NbPd2Al3 (P4/mmm), (101) surface, 5.6 Å film / MS-PBEl (remark: doubtful) / N(E) within ~0.2 eV of EF 0.566 states/eV per atom
N1 Ni1 Si1 Y1 (P4/nmm, tetragonal), (100) facet, 9.0 Å film / r2SCAN+rVV10 / N(E) within ~0.2 eV of EF 0.565 states/eV per atom
cobalt zinc germanide Co₃Zn₂Ge₂ (R3̄m, rhombohedral), (0001) facet, 6.4 Å film / r2SCAN meta-GGA / N(E) within ~0.2 eV of EF 0.509 states/eV per atom
Al (Fm-3m) / DFT-LDA / N(E) within ~0.2 eV of EF 0.405 states/eV per atom / average vF 14.30 10⁵ m/s
intermetallic Sr₂Sn₂Bi (Cmmm, orthorhombic), (110) facet, 8.7 Å film / HISS / N(E) within ~0.2 eV of EF 0.451 states/eV per atom
intermetallic TiTaWAl, thin film exposing the (110) face, about 12 Å thick / DFT (PBEsol) / N(E) within ~0.2 eV of EF 0.781 states/eV per atom
Au4Zn (R-3m) / HISS / N(E) within ~0.2 eV of EF 0.199 states/eV per atom
NiCuSn2 (P-3m1) / r2SCAN+rVV10 / N(E) within ~0.2 eV of EF 0.373 states/eV per atom / average vF 8.995 10⁵ m/s
Ru4Ni (Immm), (010) surface, 7.4 Å film / HSE06 hybrid DFT / N(E) within ~0.2 eV of EF 0.916 states/eV per atom
Sc3Cu3SiGe2 (P-62m), (10-10) surface, 5.6 Å film / DFT (PBEsol) / N(E) within ~0.2 eV of EF 0.500 states/eV per atom
zirconium telluride ZrTe₂ (R3̄m, rhombohedral), nanosheet, 2 layers / HSEsol+SOC / N(E) within ~0.2 eV of EF 0.181 states/eV per atom
intermetallic Mg₂PtAl (P6₃/mmc, hexagonal), (112̄0) facet, 10.9 Å film / HSE06 hybrid DFT / N(E) within ~0.2 eV of EF 0.345 states/eV per atom
Sc4Ru3Si, (110) film, about 9 Å thick (on the ordered crystal's own axes), with Ir for the outermost Ru / DFT (PBEsol) (remark: doubtful) / N(E) within ~0.2 eV of EF 0.711 states/eV per atom
C1 Hf2 Sn1 (R3m, rhombohedral), (112̄0) facet, 4.9 Å film / r2SCAN meta-GGA / N(E) within ~0.2 eV of EF 0.689 states/eV per atom
intermetallic VFeGa, thin film exposing the (110) face, about 10 Å thick / vdW-DF2 / N(E) within ~0.2 eV of EF 0.923 states/eV per atom
intermetallic TiTa₂W₄ (C2/m, monoclinic), (001) facet, 14.2 Å film / DFT (PBEsol) / N(E) within ~0.2 eV of EF 0.759 states/eV per atom
La3Pd2NiSn3 (P-62m), (10-10) surface, 19.7 Å film / optPBE-vdW / N(E) within ~0.2 eV of EF 0.464 states/eV per atom
intermetallic V₆Mo (C2/m, monoclinic), (100) facet, 13.3 Å film / HSE06 hybrid DFT / N(E) within ~0.2 eV of EF 0.902 states/eV per atom
vanadium indium gallium carbide V₄InGaC₂ (P6̄m2, hexagonal) / HSEsol / N(E) within ~0.2 eV of EF 0.453 states/eV per atom
ScTiN (Pnma), (100) surface, 8.0 Å film / DFT (PBEsol) (remark: doubtful: the cells may differ in a second way, such as a distortion that only some of them made, so their differences needn't come from the stated change) / N(E) within ~0.2 eV of EF 0.953 states/eV per atom
B2 C2 Y1 (I4/mcm, tetragonal), (101) facet, 6.4 Å film / r2SCAN meta-GGA / N(E) within ~0.2 eV of EF 0.315 states/eV per atom
HfTi2N (Cmmm) / r2SCAN+SOC / N(E) within ~0.2 eV of EF 0.416 states/eV per atom / average vF 3.699 10⁵ m/s
intermetallic Nb₂VMo (F4̄3m, cubic), (110) facet, 8.9 Å film / HSEsol / N(E) within ~0.2 eV of EF 0.832 states/eV per atom
intermetallic MnPt₃Cu (Cmcm, orthorhombic), (001) facet, 7.7 Å film / r2SCAN+rVV10 (remark: not the ground state) / N(E) within ~0.2 eV of EF 0.635 states/eV per atom / spin polarization around the Fermi energy 13.59 % / maximum local spin moment 4.354 μ_B
Sc2O (P-3m1), (11-20) surface, 6.4 Å film / DFT (PBEsol) / N(E) within ~0.2 eV of EF 1.008 states/eV per atom
NbAu2 (I4/mmm) / r2SCAN+SOC (remark: doubtful) / N(E) within ~0.2 eV of EF 0.578 states/eV per atom / average vF 6.967 10⁵ m/s
intermetallic Ta₃WMo₂ (Cmmm, orthorhombic), (100) facet, 11.5 Å film / DFT (PBEsol) / N(E) within ~0.2 eV of EF 0.802 states/eV per atom
intermetallic Mg₂Ir₃Zn₃ (Amm2, orthorhombic) / DFT-LDA / N(E) within ~0.2 eV of EF 0.504 states/eV per atom
intermetallic MgSc₂Co (P4/mmm, tetragonal) / HISS / N(E) within ~0.2 eV of EF 0.237 states/eV per atom / spin polarization around the Fermi energy 86.81 % / maximum local spin moment 1.656 μ_B
intermetallic Au₇Ag₅ (C2/m, monoclinic), (010) facet, 13.0 Å film / r2SCAN meta-GGA / N(E) within ~0.2 eV of EF 0.262 states/eV per atom
LaYBi2 (R-3m) / DFT (PBEsol) / N(E) within ~0.2 eV of EF 0.163 states/eV per atom / average vF 6.039 10⁵ m/s / VRH shear modulus G 29.93 GPa / Hill Young's modulus EH 76.22 GPa / elastic constant C11 94.61 GPa / elastic constant C12 29.58 GPa
intermetallic CoNi₃Cu₃ (R3m, rhombohedral), (112̄0) facet, 4.9 Å film / r2SCAN meta-GGA / N(E) within ~0.2 eV of EF 0.693 states/eV per atom / spin polarization around the Fermi energy -49.86 % / maximum local spin moment 2.096 μ_B